Simulation summary

Within GGA-PBEsol, an Ag3Zn3Ga2(010) slab (space group C2/m) (6.8 Å thick) is found to have a vacuum work function of 4.19 eV. Within HSE06, Sr substituting for Ti in rutile TiO2 (space group P42/mnm) (1 in 16) is found to have a calculated electronic gap between occupied and empty levels of 0.216 eV and a highest spin moment of any atom of 0.755 μ_B. An I(S) center (site 2 of 3) in a sheet of MoVS3Se (5.56% I substitution) was studied in MGGAC, where its DOS near EF (about ±0.4 eV) equals 0.452 states/eV per atom. Within r²SCAN, a Ge(Al) center in VAl12 (space group Im-3) (1 in every 24 substituted) is found to have a substitutional energy of 0.11 eV. The (110) surface of Cs2TcBr6 (space group Fm-3m) (14.8 Å film) was studied in optB88-vdW, where its calculated band gap equals 0.00 eV. Within GGA-PBEsol, a neutral V(Te) center (next to 3 Cd and 3 Pb) in Pb2CdSeTe2 (space group P3m1) (24-atom simulation cell, with respect to the elemental phases) is found to have an E_f of 1.76 eV. a Co3Ag2Cu2(11-20) slab (space group R3m) (3.9 Å thick) was studied in GGA-PBEsol, where its total magnetic moment per atom equals 0.79 μ_B/atom. a BaAgSn(001) slab (space group P213) (7.3 Å thick) was studied in HISS (remark: doubtful: it includes the strain energy of another functional's geometry), where its surface energy per unit area equals 0.39 J m-2. A W(Mo) center in PrTlMo2O8 (space group P4/nnc) (1 in every 4 substituted) was studied in TASK (remark: doubtful), where its calculated electronic gap between occupied and empty levels equals 0.766 eV. Within MS1, SrAuP (space group P-6m2) is found to have a DOS near EF (about ±0.2 eV) of 0.258 states/eV per atom and an average electron speed at the Fermi level of 3.919 10⁵ m/s. Within r²SCAN+D3(BJ)-ATM+SOC, a neutral Pd(Mg) center in MgZrPd2 (space group P4/mmm) (periodic cell with 32 atoms) is found to have a DOS near EF (about ±0.4 eV) of 0.645 states/eV per atom. CoNiCu4 (space group P3m1) was studied in GGA-PBEsol, where its lowest zone-center optical phonon frequency (negative if imaginary) equals 63.40 cm⁻¹. Within SCAN+rVV10, the (001) surface of Sr4CaO5 (space group I4/m) (5.1 Å film) is found to have a CBM depth below vacuum of 1.06 eV. A Li(Ga) center in Mo2Ga2C (space group P63/mmc) (1 in every 16 substituted) was studied in r²SCAN, where its substitutional energy equals 1.02 eV. a Fe3Al2Si(10-10) slab (space group P63/mmc) (4.1 Å thick) was studied in MACE-MPA-0 (machine-learned potential), where its surface energy per unit area equals 1.82 J m-2. The (100) surface of SrTcO3 (space group C2/m) (12.2 Å film) was studied in HISS, where its E_vac − E_VBM equals 4.69 eV.